DFT results

According to r²SCAN+rVV10, a (102̄)-oriented Sb₃AsSe₆ surface (space group P2₁/m, monoclinic) (Se-terminated, with Se and SbAsSe₃ beneath, from the bulk band edges) has an ionization potential of 4.91 eV.

At the r²SCAN+U level, the (21-34) surface of TiNb3O6 (space group R-3) (ending in TiO2 (out of TiNb3O6) over NbO2 (out of TiNb3O6), TiNb2O4 (out of TiNb3O6), Nb3O4 (out of TiNb3O6) and TiNb3O6, from the bulk band edges) shows an ionization potential of 4.06 eV.

At the HSE06 hybrid DFT level, C on N's site next to a vacancy of Ga in wurtzite GaN (space group P63mc) (remark: C_N–v_Ga(0) can rearrange into a lower defect; C_N–v_Ga can rearrange into a lower defect) shows a net spin moment (charge 0) of 0 μB.

According to r²SCAN+rVV10, a (001)-oriented Ag₃CsSe₂ surface (space group C2/m, monoclinic) (Cs-terminated, with Se beneath) has an outer atoms move out from slab middle (Cs) of -0.30 Å.

At the r2SCAN meta-GGA level, a (110)-oriented Zn₃MgSe₄ surface (space group P4̄3m, cubic) (Zn₂Se₂-terminated, with MgZnSe₂ beneath, from the bulk band edges) shows an ionization potential of 6.25 eV.

At the r²SCAN+U level, a (001)-oriented alpha-CrSr₂O₄ surface (O-terminated, with Sr beneath) shows a surface energy of 0.67 J/m2.

According to r²SCAN+rVV10, LaI2Br (space group Cmcm) has a nearest neighbours (La–Br) of 2.96 Å and a nearest neighbours (La–I) of 3.30 Å.

At the r²SCAN with HSE06 band edges level, Al on Si's site in Be2Si2AsP3 (space group C2) (in the growth that favours it most) shows a formation energy with Fermi level in mid gap of 0.40 eV.

At the r2SCAN meta-GGA level, an isolated Mo solute atom in ε-Fe2N-type W₂C (remark: it replaces W; with a chemical potential of 0.0 eV for the replaced atom) shows a heat of solution from its element of -0.23 eV.

At the r2SCAN meta-GGA level, a (100)-oriented AuKS₅ surface (space group Ibam, orthorhombic) (terminated by 4 S, with S beneath) shows an outer atoms move out from slab middle (S) of 0.03 Å.

According to r²SCAN with HSE06 band edges, a vacant As site in SnZnAsP (space group I2₁2₁2₁, orthorhombic) (at the allowed chemical potentials that minimize its formation energy) (remark: further charges may be stable) has a formation energy with Fermi level at valence band top (charge 0) of 1.23 eV and a formation energy with Fermi level at valence band top (charge -1) of 1.91 eV.

At the r²SCAN with HSE06 band edges level, a vacant Ca site in ZrY₂CaO₆ (space group R3, rhombohedral) (remark: further charges may be stable) shows a transition level above valence band (-1/-2) of 1.76 eV and a transition level below conduction band (-1/-2) of 4.47 eV.

At the r2SCAN meta-GGA level, a (110)-oriented Mg₂B₂₄C surface (space group P4̄n2, tetragonal) (terminated by 2 B, with 2 B and 2 B beneath, from the bulk band edges) shows an ionization potential of 6.69 eV.

According to HSE06 hybrid DFT, a Ti dopant on an Al site in AlBa₃F₉ (space group Pnma, orthorhombic) has a transition level above valence band (-2/-3) of 8.54 eV and a transition level below conduction band (-2/-3) of 0.41 eV.

At the r²SCAN+rVV10 with HSE06 band edges level, interstitial H in Ba2TeSe2 (space group I4/mmm) shows a zero phonon line (hole capture at charge 0) of 1.11 eV, a relaxation energy (hole capture at charge 0) of 0.70 eV, a mean phonon energy (hole capture at charge 0) of 42 meV and a classical barrier to nonradiative capture (hole capture at charge 0) of 0.06 eV.

According to r2SCAN meta-GGA, a (110)-oriented WMg₃N₄ surface (space group Pmn2₁, orthorhombic) (Mg-terminated, with N and Mg beneath, from the bulk band edges) has an electron affinity of 0.79 eV.